Calculated properties

RPBE + a wind-force scattering model run on vanadium disilicide (VSi2) (space group P6_222), hop of a host V atom into an adjacent V vacancy, 3.09 Å jump with fractional vector 0.5, 0, -0.33 (remark: the same calculation in r2SCAN missed its lab check; rough, as the atom's moment jumps along the path; not relaxed in its magnetic state; its sign is often wrong in transition metals) finished: K (= Z*_w·ρ, j ∥ jump direction, negative along the electron flow) = -130 μΩ-cm
PBEsol + a wind-force scattering model run on gold (Au) (space group Fm-3m), exchange of a solute V atom with a neighboring Au vacancy, 2.92 Å jump with fractional vector 0, 0.5, 0.5 (remark: the same calculation in r2SCAN missed its lab check; the functionals differ widely; not relaxed in its magnetic state) finished: K (= Z*_w·ρ, j ∥ jump direction, negative along the electron flow) = -421 μΩ-cm
PBEsol + a wind-force scattering model run on vanadium trialuminide (Al3V) (space group I4/mmm), hop of a host V atom into an adjacent V vacancy, 3.75 Å jump with fractional vector -1, 0, 0, D022 structure (remark: the same calculation in r2SCAN missed its lab check; the scattering model may not suit this case; may be far off, as the crystal has few carriers; rough, as the atom's moment jumps along the path; the functionals differ widely; not relaxed in its magnetic state; its sign is often wrong in transition metals) finished: K (= Z*_w·ρ, j ∥ jump direction, negative along the electron flow) = -413 μΩ-cm
r2SCAN + a wind-force scattering model run on elemental ruthenium (Ru) (space group P6_3/mmc), hop of a host Ru atom into an adjacent Ru vacancy, 2.7 Å jump with fractional vector 1, 1, 0 (remark: this method missed its lab check; its sign is often wrong in transition metals) finished: K (= Z*_w·ρ, j ∥ jump direction, negative along the electron flow) = 128 μΩ-cm
PBEsol + a wind-force scattering model run on iridium (Ir) (space group Fm-3m), exchange of a solute Mo atom with a neighboring Ir vacancy, 2.72 Å jump with fractional vector 0, 0.5, 0.5 (remark: the same calculation in r2SCAN missed its lab check; not relaxed in its magnetic state; its sign is often wrong in transition metals) finished: K (= Z*_w·ρ, j ∥ jump direction, negative along the electron flow) = 186 μΩ-cm
PBEsol + a wind-force scattering model run on metallic silver (Ag) (space group Fm-3m), exchange of a solute W atom with a neighboring Ag vacancy, 2.9 Å jump with fractional vector 0, 0.5, 0.5 (remark: the same calculation in r2SCAN missed its lab check; the functionals differ widely; not relaxed in its magnetic state) finished: K (= Z*_w·ρ, j ∥ jump direction, negative along the electron flow) = -853 μΩ-cm
r2SCAN + a wind-force scattering model run on iridium monosilicide (IrSi) (space group Pnma), hop of a host Si atom into an adjacent Si vacancy, 3.62 Å jump with fractional vector -0.5, 0, 0.37 (remark: this method missed its lab check; the crystal distorts easily, so it may depend on the cell; may depend on the cell's size; its sign is often wrong in transition metals) finished: K (= Z*_w·ρ, j ∥ jump direction, negative along the electron flow) = 191 μΩ-cm, electron-wind parameter K (Z*_w ρ) for I ∥ a, counted negative when the wind drives the atom along the electron flow = 26 μΩ-cm, product of resistivity and wind effective charge number, K, current along the c axis (negative if the atom is pushed with the electrons) = 424 μΩ-cm
r2SCAN + a wind-force scattering model run on NbSi2 (space group P6222), jump of one host Si atom into a neighboring Si vacancy, 2.56 Å jump with fractional vector 0.32, 0.16, 0.33 (remark: this method missed its lab check; its sign is often wrong in transition metals) finished: K (= Z*_w·ρ, j ∥ jump direction, negative along the electron flow) = -87 μΩ-cm, product of resistivity and wind effective charge number, K, current along the c axis (negative if the atom is pushed with the electrons) = -62 μΩ-cm, electron-wind coefficient K, wind effective charge times resistivity, for current perpendicular to c (negative for a force along the electron flow) = -159 μΩ-cm
LAK + a wind-force scattering model run on Al3Zr (space group I4/mmm), jump of one host Al atom into a neighboring Al vacancy, 2.95 Å jump with fractional vector 0, -0.5, -0.13, from the 4c Al site to the 4e Al site, D023 structure (remark: the same calculation in r2SCAN missed its lab check; the scattering model may not suit this case; its sign is often wrong in transition metals) finished: K (= Z*_w·ρ, j ∥ jump direction, negative along the electron flow) = -85 μΩ-cm
RPBE + a wind-force scattering model run on Ru2Al3 (space group I4/mmm), jump of one host Ru atom into a neighboring Ru vacancy, 3.08 Å jump with fractional vector 0, -1, 0 (remark: the same calculation in r2SCAN missed its lab check; its sign is often wrong in transition metals) finished: K (= Z*_w·ρ, j ∥ jump direction, negative along the electron flow) = -549 μΩ-cm
PBEsol + a wind-force scattering model run on Al (space group Fm-3m), jump of one solute Ge atom into a neighboring Al vacancy, 2.83 Å jump with fractional vector 0, 0.5, 0.5 (remark: the same calculation in r2SCAN missed its lab check) finished: K (= Z*_w·ρ, j ∥ jump direction, negative along the electron flow) = -292 μΩ-cm
RPBE + a wind-force scattering model run on tantalum trialuminide (Al3Ta) (space group I4/mmm), hop of a host Al atom into an adjacent Al vacancy, 2.86 Å jump with fractional vector 0, -0.5, 0.25, from the 2b Al site to the 4d Al site, D022 structure (remark: the same calculation in r2SCAN missed its lab check; may be far off, as the crystal has few carriers; the calculated sign isn't robust; its sign is often wrong in transition metals) finished: K (= Z*_w·ρ, j ∥ jump direction, negative along the electron flow) = -22 μΩ-cm
LAK + a wind-force scattering model run on copper (Cu) (space group Fm-3m), exchange of a solute Si atom with a neighboring Cu vacancy, 2.53 Å jump with fractional vector 0, 0.5, 0.5 (remark: the same calculation in r2SCAN missed its lab check) finished: K (= Z*_w·ρ, j ∥ jump direction, negative along the electron flow) = -376 μΩ-cm
RPBE + a wind-force scattering model run on zirconium monosilicide (ZrSi) (space group Cmcm), hop of a host Si atom into an adjacent Si vacancy, 3.76 Å jump with fractional vector 0, 0, -1 (remark: the same calculation in r2SCAN missed its lab check; its sign is often wrong in transition metals) finished: K (= Z*_w·ρ, j ∥ jump direction, negative along the electron flow) = 207 μΩ-cm
RPBE + a wind-force scattering model run on wolfram (W) (space group Im-3m), exchange of a solute Zn atom with a neighboring W vacancy, 2.74 Å jump with fractional vector 0.5, 0.5, 0.5 (remark: the same calculation in r2SCAN missed its lab check; the calculated sign isn't robust; its sign is often wrong in transition metals) finished: K (= Z*_w·ρ, j ∥ jump direction, negative along the electron flow) = -4 μΩ-cm
PBEsol + a wind-force scattering model run on Re2Al (space group I4/mmm), hop of a host Al atom into an adjacent Al vacancy, 2.98 Å jump with fractional vector -1, 0, 0 (remark: the same calculation in r2SCAN missed its lab check; the calculated sign isn't robust; its sign is often wrong in transition metals) finished: K (= Z*_w·ρ, j ∥ jump direction, negative along the electron flow) = 17 μΩ-cm